* B27 titanium monosilicide, (001) surface plane, 7.4 Å thick film: DFT (PBEsol) specific surface energy 2.70 J m⁻²
* LiMgAs in F-43m, (110) surface plane, 4.4 Å thick film: r2SCAN meta-GGA specific surface energy 0.70 J m⁻²
* MgTa2O6 in P42/mnm, (100) surface, 9.5 Å film: MACE-MPA-0 (machine-learned potential) specific surface energy 0.98 J m⁻²
* NiAs-type AuSn, (10-10) surface plane, 11.3 Å thick film: SevenNet-l3i5 (machine-learned potential) specific surface energy 0.33 J m⁻²
* ordered PbS0.25Se0.5Te0.25 in C2/m, (100) surface plane, 7.1 Å thick film: DFT (PBEsol) specific surface energy 0.65 J m⁻²
* Cd3SeTe2 in Imm2, (010) surface plane, 13.5 Å thick film: LAK (remark: doubtful: it includes the strain energy of another functional's geometry) specific surface energy 0.28 J m⁻²
* Rb2SbBr6 (rubidium hexabromoantimonate(IV)) in Fm-3m, (111) surface plane, 6.1 Å thick film: DFT (PBEsol) specific surface energy 0.06 J m⁻²
* monoclinic sodium hydroxide, (010) surface plane, 6.8 Å thick film: DFT (PBEsol) specific surface energy 0.42 J m⁻²
* lautite (CuAsS) in Pnma, (010) surface, 5.6 Å film: DFT (PBEsol) specific surface energy 0.50 J m⁻²
* NaAlSi in P4/nmm, (100) surface plane, 4.1 Å thick film: DFT (PBEsol) specific surface energy 0.70 J m⁻²
* SrPtIn2 in Cmcm, (001) surface plane, 15.7 Å thick film: WC (remark: doubtful: it includes the strain energy of another functional's geometry) specific surface energy 1.09 J m⁻²
* hexagonal lanthanum oxide in P-3m1, (0001) surface plane, 12.1 Å thick film: WC (remark: doubtful: it includes the strain energy of another functional's geometry) specific surface energy 0.86 J m⁻²
* RuGe in Pm-3m, (110) surface plane, 12.7 Å thick film: LDA (VWN) (remark: doubtful: it includes the strain energy of another functional's geometry) specific surface energy 1.64 J m⁻²
* wurtzite zinc sulfide, (10-10) surface plane, 10.0 Å thick film: PET-OMat-S+D3(BJ) (machine-learned potential) specific surface energy 0.63 J m⁻²
* SrGa2Al2 in Imm2, (010) surface plane, 6.7 Å thick film: DFT (PBE) (remark: doubtful: it includes the strain energy of another functional's geometry) specific surface energy 0.78 J m⁻²
* Ag2Cd in Immm, (001) surface, 18.0 Å film: SevenNet-l3i5 (machine-learned potential) specific surface energy 0.82 J m⁻²
* LiNiO2 in I41/amd, (001) surface, 4.2 Å film: PET-OMAD-S (machine-learned potential) specific surface energy 1.40 J m⁻²
* SrTaNO2 in Pmc21, (010) surface, 17.2 Å film: r2SCAN meta-GGA (remark: doubtful: it includes the strain energy of another functional's geometry) specific surface energy 1.90 J m⁻²
* C54 TiGe2 in Fddd, (100) surface, 3.7 Å film: r2SCAN+D3(BJ)-ATM specific surface energy 1.65 J m⁻²
* Bi2NbVO8 in I-4m2, (100) surface, 11.1 Å film: DFT (PBEsol) specific surface energy 0.34 J m⁻²
* Ti2AlC MAX phase in P63/mmc, (11-20) surface, 7.7 Å film: PET-OMAD-S (machine-learned potential) specific surface energy 2.56 J m⁻²
* ZnSb2 in Pa-3, (001) surface plane, 9.8 Å thick film: DFT-LDA specific surface energy 0.40 J m⁻²
* ordered Ta0.25Nb0.75 in Fm-3m, (110) surface plane, 7.0 Å thick film: DFT (PBEsol) (remark: doubtful: it includes the strain energy of another functional's geometry) specific surface energy 2.43 J m⁻²
* Ga2AlSb3 in Imm2, (100) surface, 8.8 Å film: DFT (PBE) specific surface energy 0.48 J m⁻²